First-principles data

With HSE06, we obtain for an interstitial C defect in the near-interface region of a SiO2/4H-SiC(1-100) stack (interface 2, 5.1 Å inside the a-SiO2, the +2 charge state binding to 1 O and 1 Si, the -2 state to 1 O and 2 Si) (remark: one site in one model; this method missed its lab check) an isotropic C-13 hyperfine coupling of the atom with the most spin (charge state +1) of 239.8 MHz.